Calculated properties

tetragonal KHgF4 in No. 140 by DFT-r2SCAN -> shortest Hg–F distance 2.05 Å, shortest K–F distance 2.67 Å
rhombohedral Ba6IrAgAu2 in No. 146 by DFT-r2SCAN -> calculated band gap with SOC 0.00 eV